First-principles data

- Na2PdC2 in P-3m1, at 300 kelvin: DFT-r2SCAN lattice thermal conductivity within one 100 nm grain (a) 1.7 W/(m K), lattice thermal conductivity within one 100 nm grain (b) 1.7 W/(m K)
- GeVO4 in I-4, at 300 K: r2SCAN+U lattice thermal conductivity within one 100 nm grain (a) 4.9 W/(m K), lattice thermal conductivity within one 100 nm grain (b) 4.9 W/(m K), lattice thermal conductivity within one 100 nm grain (c) 3.5 W/(m K)
- MoO(SO4) in P-1, at 300 kelvin: r2SCAN+U lattice thermal conductivity within one 100 nm grain (a) 3.8 W/(m K), lattice thermal conductivity within one 100 nm grain (b) 3.6 W/(m K), lattice thermal conductivity within one 100 nm grain (c) 4.3 W/(m K)
- BaPd(PO4)2 in C2/m, at 300 kelvin: DFT-r2SCAN lattice thermal conductivity within one 100 nm grain (a) 1.9 W/(m K), lattice thermal conductivity within one 100 nm grain (b) 3.5 W/(m K), lattice thermal conductivity within one 100 nm grain (c) 1.4 W/(m K)
- GaP3O9 in P21/c, at 600 kelvin: DFT-r2SCAN lattice thermal conductivity within one 100 nm grain (a) 1.5 W/(m K), lattice thermal conductivity within one 100 nm grain (c) 1.7 W/(m K)
- kieserite-type MnSeO4·H2O, at 300 kelvin: r2SCAN+U lattice thermal conductivity within one 100 nm grain (a) 2.5 W/(m K), lattice thermal conductivity within one 100 nm grain (b) 2.1 W/(m K), lattice thermal conductivity within one 100 nm grain (c) 2.2 W/(m K)
- Sr2Co(BO3)2 in C2/m, at 300 kelvin: r2SCAN+U lattice thermal conductivity within one 100 nm grain (a) 3.0 W/(m K), lattice thermal conductivity within one 100 nm grain (b) 3.0 W/(m K), lattice thermal conductivity within one 100 nm grain (c) 2.6 W/(m K)
- Rb2ScSi4O10F in I4/m, at 300 kelvin: DFT-r2SCAN lattice thermal conductivity within one 100 nm grain (a) 1.8 W/(m K), lattice thermal conductivity within one 100 nm grain (b) 1.8 W/(m K), lattice thermal conductivity within one 100 nm grain (c) 2.0 W/(m K)
- Sr2V2O7 in C2/m, at 300 K: DFT-r2SCAN lattice thermal conductivity within one 100 nm grain (a) 3.5 W/(m K), lattice thermal conductivity within one 100 nm grain (b) 1.8 W/(m K), lattice thermal conductivity within one 100 nm grain (c) 2.1 W/(m K)
- Ca4(CN2)N2 in Pnma, at 300 K: DFT-r2SCAN lattice thermal conductivity within one 100 nm grain (a) 1.8 W/(m K), lattice thermal conductivity within one 100 nm grain (b) 5.5 W/(m K), lattice thermal conductivity within one 100 nm grain (c) 1.6 W/(m K)
- C4H4CdN10 in Pbcn, at 300 kelvin: r2SCAN+rVV10 lattice thermal conductivity within one 100 nm grain (b) 1.6 W/(m K)
- NaLa2(CO3)3F in P-6m2, at 300 K: DFT-r2SCAN lattice thermal conductivity within one 100 nm grain (c) 2.5 W/(m K)
- NbP4O12 in C2/c, at 300 kelvin: DFT-r2SCAN lattice thermal conductivity within one 100 nm grain (a) 2.4 W/(m K), lattice thermal conductivity within one 100 nm grain (b) 1.6 W/(m K), lattice thermal conductivity within one 100 nm grain (c) 1.5 W/(m K)
- KBO2 in R-3c, at 300 kelvin: DFT-r2SCAN lattice thermal conductivity within one 100 nm grain (c) 0.87 W/(m K)
- La2O2(CO3) in C2/c, at 300 K: DFT-r2SCAN lattice thermal conductivity within one 100 nm grain (a) 2.0 W/(m K), lattice thermal conductivity within one 100 nm grain (b) 2.0 W/(m K), lattice thermal conductivity within one 100 nm grain (c) 2.1 W/(m K)
- beta-VO(SO4) in Pnma, at 600 K: r2SCAN+U lattice thermal conductivity within one 100 nm grain (a) 2.6 W/(m K), lattice thermal conductivity within one 100 nm grain (b) 2.9 W/(m K), lattice thermal conductivity within one 100 nm grain (c) 1.5 W/(m K)
- Ba2PbB6O12 in R-3c, at 300 kelvin: DFT-r2SCAN lattice thermal conductivity within one 100 nm grain (a) 1.2 W/(m K), lattice thermal conductivity within one 100 nm grain (b) 1.2 W/(m K), lattice thermal conductivity within one 100 nm grain (c) 1.0 W/(m K)
- YBO2Se in Cmc21, at 300 kelvin: DFT-r2SCAN lattice thermal conductivity within one 100 nm grain (a) 2.8 W/(m K), lattice thermal conductivity within one 100 nm grain (b) 1.4 W/(m K), lattice thermal conductivity within one 100 nm grain (c) 8.0 W/(m K)
- C2H6N4O4PRb in Fdd2, at 300 kelvin: r2SCAN+rVV10 lattice thermal conductivity within one 100 nm grain (a) 1.0 W/(m K), lattice thermal conductivity within one 100 nm grain (b) 1.0 W/(m K), lattice thermal conductivity within one 100 nm grain (c) 0.73 W/(m K)
- CuC4N2H4Cl2 in C2/m, at 300 kelvin: r2SCAN+rVV10 lattice thermal conductivity within one 100 nm grain (a) 0.79 W/(m K), lattice thermal conductivity within one 100 nm grain (b) 3.8 W/(m K), lattice thermal conductivity within one 100 nm grain (c) 1.4 W/(m K)
- BaB12H12 in P31c, at 600 K: DFT-r2SCAN lattice thermal conductivity within one 100 nm grain (a) 0.71 W/(m K), lattice thermal conductivity within one 100 nm grain (b) 0.71 W/(m K), lattice thermal conductivity within one 100 nm grain (c) 0.80 W/(m K)
- Sr4Zr3TiO12 in P-1, at 300 kelvin: DFT-r2SCAN lattice thermal conductivity within one 100 nm grain (a) 2.0 W/(m K), lattice thermal conductivity within one 100 nm grain (b) 1.9 W/(m K), lattice thermal conductivity within one 100 nm grain (c) 2.0 W/(m K)
- CuCrF6 in R-3, at 600 kelvin: r2SCAN+U lattice thermal conductivity within one 100 nm grain (a) 4.7 W/(m K), lattice thermal conductivity within one 100 nm grain (b) 4.7 W/(m K), lattice thermal conductivity within one 100 nm grain (c) 6.8 W/(m K)
- LiLa(CN2)2 in P21/m, at 300 kelvin: DFT-r2SCAN lattice thermal conductivity within one 100 nm grain (a) 3.3 W/(m K), lattice thermal conductivity within one 100 nm grain (b) 4.3 W/(m K), lattice thermal conductivity within one 100 nm grain (c) 3.3 W/(m K)
- SrB12H12 in P31c, at 600 K: DFT-r2SCAN lattice thermal conductivity within one 100 nm grain (a) 0.78 W/(m K), lattice thermal conductivity within one 100 nm grain (b) 0.78 W/(m K), lattice thermal conductivity within one 100 nm grain (c) 0.94 W/(m K)
- Ba2CdB6O12 in R-3, at 300 kelvin: DFT-r2SCAN lattice thermal conductivity within one 100 nm grain (c) 1.5 W/(m K)
- Mn(SeO4)2 in C2/m, at 300 kelvin: r2SCAN+rVV10 lattice thermal conductivity within one 100 nm grain (a) 1.1 W/(m K), lattice thermal conductivity within one 100 nm grain (b) 0.48 W/(m K), lattice thermal conductivity within one 100 nm grain (c) 6.1 W/(m K)
- Zr(SO4)2 in Pnma, at 300 K: DFT-r2SCAN lattice thermal conductivity within one 100 nm grain (b) 1.7 W/(m K), lattice thermal conductivity within one 100 nm grain (c) 1.1 W/(m K)
- Mo2Si4O7(PO4)4 in P-1, at 300 kelvin: r2SCAN+U lattice thermal conductivity within one 100 nm grain (a) 3.6 W/(m K), lattice thermal conductivity within one 100 nm grain (c) 1.8 W/(m K)
- RbAu(SO4)2 in P-1, at 300 K: DFT-r2SCAN lattice thermal conductivity within one 100 nm grain (a) 2.4 W/(m K)
- C8H4CuN4NiS4 in P42/mmc, at 300 kelvin: r2SCAN+rVV10 lattice thermal conductivity within one 100 nm grain (c) 1.0 W/(m K)
- Y3VO5(OH)3 in P21/m, at 300 kelvin: r2SCAN+U lattice thermal conductivity within one 100 nm grain (a) 3.4 W/(m K), lattice thermal conductivity within one 100 nm grain (b) 2.4 W/(m K), lattice thermal conductivity within one 100 nm grain (c) 2.8 W/(m K)